compound & symmetry & functional & result \\
\hline
V5Mn4Co & P4/mmm & r2SCAN & E_form -0.2 eV per atom \\
HfZn16 & Cmcm, orthorhombic & r2SCAN & Hf 5d contribution to N(EF) in states per eV per Hf atom 0.74; Zn 3d contribution to N(EF) in states per eV per Zn atom 0.006 \\